DFT-PBEsol predicts that neutral antisite Si on the C sublattice in CSi3 (space group P-4m2) (32-atom cell, C-rich) has an E_form of -0.79 eV.
PET-OMat-S (machine-learned potential) gives a neutral Ga monovacancy in In2GaAs2Sb (space group Cm) (30-atom cell, from the pure elements) an E_form of 2.48 eV.